Task: estimate the DFT-LDA result for monoclinic ordered Sn$_{0.5}$Ge$_{0.5}$Te (Pm).
Answer: energy of mixing from GeTe and SnTe in the R3m structure 26.16 meV/atom and highest zone-centre vibration of the computed cell 129.2 cm⁻¹